Computed values

According to DFT (r2SCAN), AuCuNiZn [F-43m] (at the lattice parameters of PdNiAuZn) has a net magnetization of 0.0 Bohr magnetons per atom.

At the DFT-PBEsol level, a sheet of ZnGeCl6 shows an ionisation energy of 7.6 eV.

At the HSEsol level, GeSi₅ [Pmma] (4.5 GPa) shows a theoretical min. direct gap of 1.190 eV.

According to DFT (LDA), CdCl₄Pb [P2/m] has a theoretical band gap of 3.1 eV.

At the HSEsol level, ordered Hf₀.₂₅Ti₀.₇₅O₂ [Cmmm] (+1.5% strain applied along the [010] axis) shows a theoretical band gap of 3.4 eV.

At the DFT-PBEsol level, GeHfO₈Zr₂ [I-4] ((001)-plane biaxial strain: +0.5%) shows a strain perpendicular to the (001) plane of -0.333 %.

According to MACE-MPA-0 (machine-learned potential), orthorhombic strontium stannate [Pnma] has a total-energy difference E − E_Pm-3m of -45.27 meV per atom.

At the MACE-MPA-0 (machine-learned potential) level, Ni₁₀Si₃Zn₃ [Amm2] ((010)-plane biaxial strain: +1.5%) shows a strain energy per atom of 1.775 meV per atom and a mean in-plane stress (negative in compression) of 1.609 GPa.

According to DFT-PBE, tungsten disilicide [P6/mmm] (remark: doubtful: it includes the strain energy of another functional's geometry) has an enthalpy of formation of 0.3 eV per atom. In the lab, WSi2 (tetragonal, I4/mmm) shows a formation enthalpy of -91.5 kJ/mol.

At the DFT (LDA) level, rutile (titanium dioxide) ((110)-plane biaxial strain: +1.5%) shows a theoretical band gap of 1.8 eV. When unstrained TiO2 (rutile, P42/mnm) is measured, the band gap is 3.0 eV (direct).

At the DFT (LDA) level, BaO₂STi [Pm] (-2.4% strain applied along the [010] axis) shows a directionally averaged hole effective mass (harmonic mean) of 0.527 mₑ, a strain energy per atom of 2.511 meV per atom and a uniaxial tensile stress (negative in compression) of -1.834 GPa.

At the MACE-MPA-0 (machine-learned potential) level, As₂Cu₃Pd [P-4m2] shows a lowest optical phonon frequency at Γ (imaginary shown as negative) of 49.90 cm⁻¹.

According to DFT-PBEsol, CaMgO₈Pt₆ [Pm-3] ((110)-plane biaxial strain: +1%) (remark: doubtful) has a D(E) averaged from about 0.4 eV below to about 0.4 eV above E_F of 0.229 states/eV per atom.

According to DFT-PBE, gamma-copper(I) iodide [F-43m] ((111)-plane biaxial strain: +2%) has a lattice parameter a of 6.163 Å, a density ρ of 5.409 g cm⁻³, a mean nearest-neighbour (NN) spacing of 2.656 Å, a minimum first-shell distance around I of 2.656 Å, a longest I bond length in the first coordination shell of 2.673 Å and a strain perpendicular to the (111) plane of -1.423 %. As measured, unstrained CuI (marshite, F-43m) has a density of 5.71 g/cm³ (X-ray density from cell). As measured, unstrained CuI (α (zincblende), F-43m) has a = 6.15 Å (high-temperature phase, stable 440-602 C, high-temperature X-ray diffraction).

At the DFT-PBEsol level, ordered Ge₀.₅Si₂.₅N₄ [Pm] ((001)-plane biaxial strain: -1.6%) shows a volume of 11 Å³/atom.

At the GFN1-xTB (tight binding) level, ordered AlP₀.₅As₀.₅ [P-4m2] (at the lattice parameters of Ga₂PAs) shows an elastic tensor component C44 of 36.43 GPa, a polycrystalline Poisson's ratio ν (Hill average) of 0.232, a speed of sound (longitudinal, polycrystalline) of 5.450 km/s, a transverse elastic wave velocity in the polycrystal of 3.219 km/s and a θ_D^el of 372.4 K.